Computed values

When Zr(OiPr)4 adsorbed on α-cristobalite SiO2(101) with 4.9 single silanols per nm² (not dissociated, surface concentration 0.61E14 cm-2) is calculated with r²SCAN+rVV10 (remark: at best metastable, as a reacted form is lower in r2SCAN+rVV10), the net Bader charge of the adsorbate is 0.06 e and the adsorption-induced change in vacuum level, ΔE_vac is -0.33 eV. We ran rev-vdW-DF2 on atomic H adsorbed on Ru(10-15) precovered with 1.8 PhEt per nm² (1.69 nm² cell, PhEt: ethylbenzene) and found that its net Bader charge of the adsorbate is -0.30 e, its ΔWF on adsorption is 0.02 eV and its highest harmonic wavenumber of the adsorbate is 1230 cm-1. When CNH2* on Mo(110) is calculated with rev-vdW-DF2, the net Bader charge of the adsorbate is -0.80 e, the work function shift on adsorption at 1 adsorbate per 1.12 nm² is -0.54 eV and the highest harmonic wavenumber of the adsorbate is 3421 cm-1. When atomic N adsorbed on hydroxylated β-Ga2O3(010), with 5.8 terminal OH and 5.8 bridging OH per nm² (θ = 0.73 nm⁻²) is calculated with r²SCAN+rVV10 (remark: at best metastable, as a reacted form is lower in r2SCAN+rVV10; a bond of the surface opens), the net Bader charge of the adsorbate is -0.54 e, the adsorption-induced change in vacuum level, ΔE_vac is 0.10 eV and the absolute net spin population of the adsorbate from Hirshfeld analysis is 0.60 μB. When N(CH3)2 adsorbed on Si-terminated C54-TiSi2(111) precovered with 8.8 Si per nm² (1.36 nm² cell) is calculated with rev-vdW-DF2, the net Bader charge of the adsorbate is -0.71 e, the ΔWF on adsorption is -0.44 eV and the highest harmonic wavenumber of the adsorbate is 2999 cm-1. When O2 on clean In0.5Ga0.5As(110) (not dissociated, surface concentration 0.69E14 cm-2) is calculated with r²SCAN+rVV10 (remark: the alloy is an ordered stand-in; a bond of the surface opens), the net Bader charge of the adsorbate is -1.34 e, the adsorption-induced change in vacuum level, ΔE_vac is 0.03 eV and the absolute net spin population of the adsorbate from Hirshfeld analysis is 0.00 μB. When thiophene adsorbed on bare cubic TaN(100), distorted (not dissociated, surface concentration 0.65E14 cm-2) is calculated with r²SCAN+rVV10 (remark: the thin slab distorts; the surface is metastable, as it has a lower form), the net Bader charge of the adsorbate is -1.00 e and the adsorbate-induced work-function shift, Δφ is -0.02 eV. We ran r²SCAN+rVV10 on SiH2Cl2 adsorbed on bare AlN(10-10) (coverage 1.08 per nm², intact) (remark: at best metastable, as a reacted form is lower in r2SCAN+rVV10) and found that its net Bader charge of the adsorbate is -0.07 e and its adsorption-induced change in vacuum level, ΔE_vac is -1.01 eV. When CH3CH2CH2CH2 adsorbed on Co/Si-terminated CoSi(100) is calculated with rev-vdW-DF2, the net Bader charge of the adsorbate is -0.58 e, the work function shift on adsorption at 1 adsorbate per 1.17 nm² is -0.55 eV and the highest harmonic wavenumber of the adsorbate is 3008 cm-1. We ran rev-vdW-DF2 on CHCHCHC adsorbed on Al3Sc(111) exposing both Al and Sc atoms and found that its net Bader charge of the adsorbate is -2.94 e, its work function shift on adsorption at 1 adsorbate per 1.16 nm² is -0.17 eV and its highest harmonic wavenumber of the adsorbate is 3019 cm-1. We ran rev-vdW-DF2 on cyclo[C(CH2CH3)(SiH2)CHCHCHCH] adsorbed on Si-terminated IrSi(011) (axes b < a < c) and found that its net Bader charge of the adsorbate is -0.66 e, its work function shift on adsorption at 1 adsorbate per 1.57 nm² is -0.56 eV and its highest harmonic wavenumber of the adsorbate is 3102 cm-1. We ran rev-vdW-DF2 on CH3C(O)CHC(CH2)O adsorbed on Pt(111) and found that its net Bader charge of the adsorbate is -0.29 e, its work function shift on adsorption at 1 adsorbate per 1.29 nm² is -1.04 eV and its highest harmonic wavenumber of the adsorbate is 3068 cm-1. When SiMe4 adsorbed on fluorinated α-Al2O3(0001), with 15.3 bridging F per nm² (not dissociated, surface concentration 0.73E14 cm-2) is calculated with r²SCAN+rVV10, the net Bader charge of the adsorbate is 0.02 e and the adsorption-induced change in vacuum level, ΔE_vac is 0.03 eV. We ran rev-vdW-DF2 on CH2 adsorbed on TiN(100) exposing both N and Ti atoms and found that its net Bader charge of the adsorbate is -0.13 e, its work function shift on adsorption at 1 adsorbate per 1.07 nm² is 0.06 eV and its highest harmonic wavenumber of the adsorbate is 2835 cm-1. When MoCl5 adsorbed on bare RuAl(110) (coverage 1.00 per nm², intact) is calculated with r²SCAN+rVV10 (remark: at best metastable, as a reacted form is lower in r2SCAN+rVV10), the net Bader charge of the adsorbate is -1.18 e, the adsorbate-induced work-function shift, Δφ is 1.06 eV and the absolute net spin population of the adsorbate from Hirshfeld analysis is 1.65 μB. We ran r²SCAN+rVV10 on atomic N adsorbed on bare Si0.5Ge0.5(100), with buckled dimers (p(2×2)) (θ = 0.82 nm⁻²) (remark: the gap nearly closes, so it's sensitive to the cell and method; one random arrangement of the alloy; a bond of the surface opens) and found that its net Bader charge of the adsorbate is -2.43 e, its adsorption-induced change in vacuum level, ΔE_vac is 0.01 eV and its absolute net spin population of the adsorbate from Hirshfeld analysis is 0.05 μB. When HCHO adsorbed on bare NiSi(010), in the setting Pnma, whose b is the shortest axis (coverage 0.89 per nm², intact) is calculated with r²SCAN+rVV10 (remark: the thin slab distorts; the surface is metastable, as it has a lower form), the net Bader charge of the adsorbate is -1.46 e and the adsorbate-induced work-function shift, Δφ is -0.05 eV. When CH3C adsorbed on Al/Ir-terminated IrAl(110) is calculated with rev-vdW-DF2, the net Bader charge of the adsorbate is -0.32 e, the work function shift on adsorption at 1 adsorbate per 1.02 nm² is -0.54 eV and the highest harmonic wavenumber of the adsorbate is 3003 cm-1. We ran r²SCAN+rVV10 on atomic F adsorbed on fluorinated monoclinic HfO2(-111), with 18.3 F per nm² (θ = 0.76 nm⁻²) (remark: the surface is metastable, as it has a lower form; a bond of the surface opens) and found that its net Bader charge of the adsorbate is -0.74 e, its adsorption-induced change in vacuum level, ΔE_vac is -0.19 eV and its absolute net spin population of the adsorbate from Hirshfeld analysis is 0.01 μB. We ran r²SCAN+rVV10 on C2H2 on the bare p(2×2)-reconstructed Ge(100) surface with buckled dimers (not dissociated, surface concentration 0.78E14 cm-2) (remark: some Bader basins are ill defined) and found that its net Bader charge of the adsorbate is -0.68 e. We ran rev-vdW-DF2 on Ni(cyclo[C(CHCH3)CHCHCHCH]) adsorbed on Al/Ni-terminated NiAl(110) and found that its net Bader charge of the adsorbate is -1.18 e, its work function shift on adsorption at 1 adsorbate per 0.94 nm² is -0.53 eV and its highest harmonic wavenumber of the adsorbate is 3147 cm-1. We ran rev-vdW-DF2 on Al(CH3CH(CH2)CH3)I adsorbed on Al-terminated Al3Ta(110) and found that its net Bader charge of the adsorbate is -0.30 e, its work function shift on adsorption at 1 adsorbate per 1.4 nm² is 0.00 eV and its highest harmonic wavenumber of the adsorbate is 3001 cm-1. We ran r²SCAN+rVV10 on SiMe3(NMe2) adsorbed on 4H-SiC(0001), with one H on each top Si atom (not dissociated, surface concentration 1.02E14 cm-2) and found that its net Bader charge of the adsorbate is -0.01 e and its adsorption-induced change in vacuum level, ΔE_vac is -0.15 eV. We ran rev-vdW-DF2 on AlHCl adsorbed on Al/Rh-terminated RhAl(110) (remark: a bond is so stretched that an adsorbate may be little more than its pieces) and found that its net Bader charge of the adsorbate is 0.81 e, its work function shift on adsorption at 1 adsorbate per 1.01 nm² is 0.25 eV and its highest harmonic wavenumber of the adsorbate is 1764 cm-1. We ran r²SCAN+rVV10 on H2O2(ads) on clean Rh(111) (not dissociated, surface concentration 1.01E14 cm-2) (remark: at best metastable, as a reacted form is lower in r2SCAN+rVV10) and found that its net Bader charge of the adsorbate is -0.01 e and its adsorbate-induced work-function shift, Δφ is -0.02 eV. When Co(CH3C(O)CHC(CH2)O)(acac)2 adsorbed on Al/Co-terminated CoAl(110) (acac: acetylacetonate) is calculated with rev-vdW-DF2 (remark: close to its periodic image, so may depend on the cell's size), the net Bader charge of the adsorbate is -4.01 e, the work function shift on adsorption at 1 adsorbate per 1.6 nm² is -1.31 eV and the highest harmonic wavenumber of the adsorbate is 3090 cm-1. When CHCHCHCHC* on Ni(111) is calculated with rev-vdW-DF2, the net Bader charge of the adsorbate is -0.78 e, the work function shift on adsorption at 1 adsorbate per 0.85 nm² is -0.85 eV and the highest harmonic wavenumber of the adsorbate is 3077 cm-1. We ran rev-vdW-DF2 on atomic H adsorbed on Si-terminated tetragonal MoSi2(112) precovered with 16.9 Si per nm² (1.24 nm² cell) (remark: the surface itself rearranges; the layer rearranges into a lower form than its reference; the layer has a lower arrangement that the search missed) and found that its net Bader charge of the adsorbate is -0.63 e, its ΔWF on adsorption is -0.20 eV and its highest harmonic wavenumber of the adsorbate is 2044 cm-1. When SiH2Cl2(ads) on clean Cu(100) (not dissociated, surface concentration 0.99E14 cm-2) is calculated with r²SCAN+rVV10 (remark: at best metastable, as a reacted form is lower in r2SCAN+rVV10), the net Bader charge of the adsorbate is -0.40 e and the adsorbate-induced work-function shift, Δφ is 0.29 eV. When (3-aminopropyl)triethoxysilane adsorbed on bare RuO2(110) (not dissociated, surface concentration 0.85E14 cm-2) is calculated with r²SCAN+rVV10 (remark: the slab's magnetism is unchecked; the slab's magnetism is probably much exaggerated; at best metastable, as a reacted form is lower in r2SCAN+rVV10), the net Bader charge of the adsorbate is 0.39 e, the adsorbate-induced work-function shift, Δφ is -1.45 eV and the absolute net spin population of the adsorbate from Hirshfeld analysis is 0.01 μB. When CO2/wz-ZnO(10-10), hydroxylated (terminal OH: 3.0 nm⁻², bridging OH: 3.0 nm⁻², H2O: 3.0 nm⁻²) (not dissociated, surface concentration 0.75E14 cm-2) is calculated with r²SCAN+rVV10 (remark: at best metastable, as a reacted form is lower in r2SCAN+rVV10), the net Bader charge of the adsorbate is -0.02 e and the adsorption-induced change in vacuum level, ΔE_vac is 0.00 eV. We ran rev-vdW-DF2 on Zr(CH3NCH2) adsorbed on Si-terminated ZrSi2(021) (axes c < a < b) and found that its net Bader charge of the adsorbate is 0.31 e, its work function shift on adsorption at 1 adsorbate per 0.92 nm² is -0.78 eV and its highest harmonic wavenumber of the adsorbate is 2940 cm-1.